Computed values

InGaZnO4 in a low-density amorphous state at 4.75 g/cm³, O atom (bonded to 1 In, 1 Ga and 1 Zn; 2.76 Å from the defect) at an O vacancy holding two H (charge 0; as two H on metals; the missing O was bonded to 1 In and 3 Zn; nearest metals Zn at 1.9 Å, In at 2.0 Å, Zn at 2.1 Å, Zn at 2.9 Å and Zn at 3.1 Å)
functional: r2SCAN meta-GGA
remark: not checked against measurements; a learned potential made the glass; with the core hole its sign may differ
initial-state O 1s core-level shift (CLS) from the mean O binding energy in the defect-free film: 0.02 eV
initial-state O 1s core-level binding energy shift relative to the same atom in the defect-free structure: -0.09 eV